First-principles data

compound & case & theory & remark & E_t − E_v (+1/-1), a-Si3N4 [eV] \\
\hline
interstitial-type H defect near the boundary of non-crystalline Al2O3 on non-crystalline Si3N4 & depth of 2.3 Å in amorphous Si3N4 from interface 2, 1 N neighbor(s) in charge state +1, 1 Al and 1 Si neighbor(s) in charge state -1 & HISS & one site in one model; its depth differs with its charge; the same calculation in HSE06 missed its lab check & 2.44 \\